When an O atom (bonded to 1 Ga and 2 Zn; 3.43 Å from the defect) at interstitial H (charge -1; as H on metal; nearest metals Zn at 1.7 Å, Ga at 1.7 Å, Ga at 2.7 Å, Zn at 2.8 Å and Zn at 3.1 Å) in amorphous oxide of Ga and Zn in the atomic ratio 1:2 is calculated with HSE06 on r2SCAN geometries (remark: such values missed their lab check; a learned potential made the glass; usually not the lowest form at this charge; the sign means little, as η is near 1), the C_Q (e²qQ/h) of ¹⁷O is 3.06 MHz.